Calculated properties

r2SCAN + T-matrix and Boltzmann transport predicts that substitutional Sc in c-Si (charge state +1, off-center Sc, free-carrier scattering neglected, defect concentration 1×10²⁰ cm⁻³, 300 K, RTA) (remark: this method missed its lab check on dopants that give free carriers; rough, as its electronic state depends on the k-points; rough, as an atom is too loosely held to be harmonic; sensitive to a small gap between the defect's levels) has a ν at 50% cumulative κ_L of 1.3 THz and a cutoff phonon mean free path for 50% accumulation of κ_lat of 850 nm. r2SCAN+rVV10 predicts that the reaction B-O + HF → B-F + H-O of one molecule with one B-O bond in borosilicate glass with an atomic ratio B:Si = 4:15 (modeled as Si30B8O72) (at one 1.37 Å bond picked for a low transition state, with the attacked B bonded to 3 O, and the leaving O to 1 B and 1 Si at an angle of 125° to the bond, with the molecule beside it, before it reacts) (remark: the glass is a bond-switching model) has a net atomic charge on the attacked B (Bader) of 2.43 e, a Bader charge of the leaving oxygen of -1.62 e, a Bader charge of the molecule-derived F of -0.80 e and a q_Bader(transferred H) of 0.77 e. r²SCAN gives C lattice diffusion in bcc Mo (remark: this method missed its lab check) a migration barrier of the interstitial C of 1.32 eV. r2SCAN+rVV10 predicts that WF6 on mono-H-terminated Ge(100)-(2×1), both dimer atoms carrying one H each (undissociated, 0.78 molecules/nm²) (remark: the gap nearly closes, so it's sensitive to the cell and method) has a shortest non-bonded adsorbate W to surface H distance of 3.51 Å and a largest adsorption-induced change in W-F bond length of 0.016 Å. RPBE//r2SCAN+rVV10 gives the etch reaction ZnCl2(s) + C2H6(g) → ZnCl(C2H5)(g) + HCl(g) of bulk ZnCl2 in Pna21 (remark: only r2SCAN+rVV10 has a lab check's verdict) an overall reaction energy per removed atom of 1.82 eV. harmonic transition-state theory on rev-vdW-DF2 predicts that the reaction SiN(C(CH3)(NCH3))(CH3)* → Me-amd* + Si* on Co/Si-terminated CoSi(100) (Me-amd: N,N'-dimethylacetamidinate) (remark: this method missed its lab check on barriers; no saddle, as the path falls straight to the products) has a lg(k_fwd/s⁻¹) at 200 °C of 12.1, a lg(k_fwd/s⁻¹) at 300 °C of 12.3, a lg(k_fwd/s⁻¹) at 400 °C of 12.4 and a common logarithm of the rate constant of the back reaction in s⁻¹ per site, at 300 °C and unit coverages of 7.1. rev-vdW-DF2//r2SCAN+rVV10 gives the reaction SiMe2Cl2 → SiC2H6* + Cl* + Cl* (SiMe2Cl2 = dichlorodimethylsilane) on clean ruthenium (0001) surface (simulation cell cross-section 1.01 nm²) (remark: r2SCAN+rVV10 missed its lab check on barriers) an activation barrier relative to the adsorbed state of 0.46 eV and a ΔE‡ relative to the separated reactants of -0.22 eV. PBEsol on r2SCAN geometries gives an extra Cu atom in amorphous AlN (charge -1, Fermi level at mid-gap, mean over cells' lowest sites) (remark: not checked against measurements; a learned potential made the glass) a heat of solution relative to bulk Cu of 2.04 eV and a solution energy relative to a free Cu atom of -2.03 eV. HSE06-D3(BJ)//r2SCAN+rVV10 gives the reaction Hf* + Cl* + CH3SH(g) → Hf(SCH3)* + HCl(g) at a top Hf atom (originally bonded to 4 O and 3 Cl) on chlorinated (-111) facet of m-HfO2 carrying 9.2 Cl per square nanometre (1.31 nm^2 surface supercell) (remark: not checked against measurements; includes the strain of a crowded layer; may include a rearrangement of the surface) an energy change on ligand uptake of 0.07 eV. ωB97M-V/SMD//B3LYP-D4 with no outer waters predicts that aqueous [Ru(NH3)(OH)(H2O)4]²⁺ (octahedral, doublet) has a Ru partial atomic charge (IAO) of 1.32 e, an intrinsic atomic orbital charge on the ammonia ligand of 0.33 e, an average net charge per water ligand from IAO population analysis of 0.20 e, an IAO partial charge of the OH ligand of -0.45 e, an intrinsic atomic orbital (IAO) charge of the most positive hydrogen of 0.445 e and an unpaired spin population on the Ru atom of 0.85. HSE06 predicts that Fe on Ga's site in InGaZnO4 in P2/m (Ga and Zn ordered in rows, charge +1, spin 2, about Cs symmetry, nucleus: O with 1 Fe at 1.83 Å and 2 Zn at 2.00 Å, 1.83 Å from the atom with the most spin) has a ¹⁷O HFC principal value A_ii (lowest in magnitude) of -10.6 MHz, an intermediate-magnitude principal value of the ¹⁷O hyperfine tensor of -13.7 MHz, a ¹⁷O HFC principal value A_ii (greatest in magnitude) of -14.1 MHz and a core-polarization contribution to the ¹⁷O isotropic hyperfine coupling constant of 5.32 MHz. PBEsol on r2SCAN geometries gives diffusion of interstitial Co in tungsten nitride WN in Pm-3m a magnetic moment of Co at the transition state of 0.0 Bohr magnetons. HSE06 on r2SCAN geometries predicts that an H atom (neighbours In at 1.80 Å (which has 4 O), In at 2.22 Å (5 O); nearest O at 2.63 and 2.67 Å) at an O vacancy holding one H (charge 0; as H on metal; the missing O was bonded to 3 In and 1 Ga; nearest metals In at 2.2 Å, Ga at 2.5 Å, In at 2.7 Å, In at 2.9 Å and Zn at 3.4 Å) in amorphous In-Ga-Zn oxide (In:Ga:Zn = 5:1:6) (remark: not checked against measurements; a learned potential made the glass; it may ionize in a larger cell; this form is never the stable one in HSE06) has a ¹H isotropic hyperfine parameter a of 6.5 MHz, a smallest-magnitude principal value of the ¹H hyperfine tensor of 5.8 MHz, a ¹H A-tensor principal value (middle by absolute value) of 6.0 MHz and a strongest principal hyperfine coupling to the hydrogen-1 nucleus of 7.6 MHz. scalar-relativistic MP2 predicts that an isolated pair of neutral Ag and Cd atoms (lowest electronic state found, classical scattering by the repulsive part of the potential, by centre-of-mass energy) (remark: not checked against measurements; less sure, as one determinant describes the pair poorly) has a cross section for momentum transfer at an energy of 100 eV of 5.38 Å² and a cross section for momentum transfer at an energy of 300 eV of 3.45 Å². r²SCAN predicts that Mg on Hf's site in a stack of orthorhombic Hf0.5Zr0.5O2 between TiN(111) electrodes with 5.6 more O per nm² (3.0 Å from the electrode's outer plane at interface 1, at a site bonded to 7 O, 6.3×10¹³ per cm²) (remark: one site in one model) has a Bader charge transfer from defect to electrode, in electrons gained by the electrode of -0.79, a shortest bond distance from the Mg atom, to a neighboring O of 2.01 Å and a net atomic charge of Mg from Bader analysis of 1.77 e. RPBE gives the Σ61 (954)[-111] symmetric tilt grain boundary in fcc Al (remark: not checked against measurements) a work of separation of 1.27 J m⁻². r2SCAN-D4//ωB97X-D3(BJ) predicts that the gas-phase ion-pair formation e⁻ + Ir(CO)(CNMe) → Ir(CNMe)⁻ + CO⁺ + e⁻ (CNMe: methyl isocyanide) (remark: not checked against measurements; includes a large, rough spin-orbit shift) has a thermochemical threshold E_th(0 K) of 15.40 eV. r2SCAN+rVV10 gives the reaction BH3(g) → BH2* + H* (dissociative adsorption; BH2 goes to the As atom and H to the Si atom) at the two atoms of one dimer (bare Si and bare As) on clean Si(001)-2x1 (periodic surface cell, 2.36 nm²) (remark: the saddle may be that of another motion) a d(B–As) at the TS (bond formed) of 1.95 Å, a d(H–Si) at the TS (bond formed) of 1.50 Å, a transition-state interatomic distance of the B–H bond broken in the reaction of 2.58 Å and a lower bound on the imaginary vibrational wavenumber of the transition state of 195 cm⁻¹. RPBE gives a defect pair of substitutional Sn on the Ni site and a missing Ni atom in B31 NiSi (in the lowest-energy configuration along its migration path) (remark: a rival form or path lies close; not checked against measurements) a relaxation volume of 10.1 Å³. optB88-vdW//rev-vdW-DF2 gives O2 on Hf/N-terminated HfN(100) (remark: the same calculation in rev-vdW-DF2 missed its lab check; the program warned about an electronic state) an adsorption energy, with more negative values meaning stronger binding of -4.39 eV and a formation energy referenced to gas-phase H2O and H2 of 0.38 eV. RPBE gives a single Mo adatom on Cu(100) under 3% of biaxial tension (remark: the same calculation in r2SCAN+rVV10 missed its lab check on metal adatoms) an atomic adsorption energy with respect to the isolated atom (negative means binding) of -2.229 eV. r2SCAN on r2SCAN+rVV10 geometries predicts that one NO molecule in hydrogenated amorphous silicon carbonitride (SiCN:H) with 21% H (modelled as Si46N32C26H28) (at one cell's bottleneck, in a ring of 9 Si, 4 C and 5 N atoms, centred 1.43 Å from the nearest atom of the undisturbed glass, closest contact N to H 1.84 Å) (remark: not checked against measurements; the glass is a bond-switching model; the search can miss sites where the gas takes an electron or reacts; for the intact gas, which may also react with the glass) has an E_TS − E_gas for permeation (TS: highest point of the easiest path through the glass, gas: free-gas reference state) of 2.08 eV and an overall diffusion barrier along the optimal minimum-energy path (MEP) through the glass, referenced to the lowest-energy site of 1.93 eV. BEEF-vdW on rescaled rev-vdW-DF2 geometries gives Pt_Ru in RuAl(110) (Al/Ru-terminated, site depth 2.1 Å) (remark: the same calculation in rev-vdW-DF2 missed its lab check on pure metals) a substitution energy of Pt for Ru relative to bulk Pt and bulk Ru of -1.13 eV and a segregation energy relative to the equivalent site 4.2 Å below the surface (negative if this site is favored) of 0.07 eV. optB88-vdW//rev-vdW-DF2 gives the reaction HCl* → Cl* + H* on Ir(111) precovered with 6.8 Cl per nm² (1.03 nm² cell) (remark: not checked against measurements; an adsorbed state may be short-lived) an energy of reaction with all species adsorbed separately of -0.84 eV. PBE0-D3(BJ)//ωB97X-D3(BJ) predicts that the dissociative (e,2e) ionization of gas-phase Co(SiH3) to SiH3⁺ and neutral Co (remark: not checked against measurements) has a thermochemical threshold E_th(0 K) of 10.62 eV. HSE06+rVV10 on r2SCAN+rVV10 geometries gives one Sr atom on a free-standing octahedral (1T) SnS2 monolayer missing one S atom from its upper face (remark: not checked against measurements; the highest hop lies on one face, not in the crossing) a through-plane migration barrier across the sheet from the deepest site of 2.03 eV. r2SCAN ΔSCF on HSE06 geometries gives an Al atom (bonded to 4 O at 1.73 to 1.84 Å; 3.1 Å from the defect's centre; 2.9 Å into the amorphous Al2O3 from the interface) at interstitial H (charge -1; 2.2 Å into the amorphous Al2O3 from the interface) in a stack of amorphous Al2O3 on amorphous SiO2 (remark: atoms' shifts narrowly missed their lab check; one small model of the interface; includes a wider rearrangement of the stack; the frozen core made Al's shifts 12% off in test molecules) an Al 2p chemical shift from the average binding energy in the bulk-like region of the amorphous Al2O3 in the absence of the defect of 0.16 eV. r²SCAN predicts that the Σ3 (110)/(114)[1-10] asymmetric tilt grain boundary in bcc Ta (remark: not checked against measurements) has a work of separation of the perfect crystal along the grain boundary planes of 5.47 J m⁻². HSE06-D3(BJ)//r2SCAN+rVV10 predicts that the reaction Al* + 3 F* + SiI4(g) → Al vacancy + AlF2I(g) + SiFI3(g) at a top Al atom (originally bonded to 3 O and 3 F) on fluorinated α-Al2O3(0001), with 15.3 F per nm² (1.37 nm² cell) (remark: r2SCAN+rVV10 missed its lab check on which materials etch) has an overall reaction energy per removed atom of 4.44 eV. optB88-vdW//rev-vdW-DF2 predicts that O2 on Rh(111) in the presence of preadsorbed Cp (1.3 × 10¹⁴ cm⁻²) (cell cross-section 1.57 nm^2) (remark: the same calculation in rev-vdW-DF2 missed its lab check on clean surfaces) has an adsorption energy, with more negative values meaning stronger binding of -1.88 eV. r2SCAN+rVV10 gives polar orthorhombic (Pca21) Hf0.5Zr0.5O2 with Ti on 6.25% of the cation sites ((111) film at 0% biaxial strain, one quasi-random Hf15Zr15Ti2O64 cell) a mean atomic charge of Ti from Bader analysis of 2.36 e, a mean atomic charge of Hf from Bader analysis of 2.73 e, a mean atomic charge of Zr from Bader analysis of 2.69 e and a mean atomic charge of O from Bader analysis of -1.34 e. r²SCAN predicts that the 180° (010) wall between ferroelectric domains of Pca21 orthorhombic ZrO2 (tetragonal mode keeps its sign, polar-layer registry maintained, lattice strain of 0% in a and -1.5% in b, normal to the polar direction) (remark: not checked against measurements) has a domain wall energy density of 339.8 mJ/m², an E_m of the whole wall for one step, with O retained in its cation tetrahedron of 12.3 mJ/m² and a polarisation change across the wall, with oxygen remaining in its cation tetrahedron of 109.1 μC/cm².